In experiments on La2O3 (P-3m1), the Debye temperature is 433 K. According to DFT-PBE, hexagonal lanthanum(III) oxide (space group P-3m1, #164) has a C33 of 129.6 GPa, a C44 of 56.30 GPa, a ν_H of 0.355, an isotropic aggregate V_P of 5.007 km s⁻¹, a transverse elastic wave velocity in the polycrystal of 2.376 km s⁻¹ and a Debye temperature (elastic) of 311.9 K.